Simulation summary

1. Ge1 Pd1 S3 (space group C2/m), temperature: 300, bands: hse06, carriers: holes, doping: 19: phonons at Γ and the response to a field (r²SCAN+rVV10) AMSET input static dielectric constant ε0 8.2, ħω_po 38 meV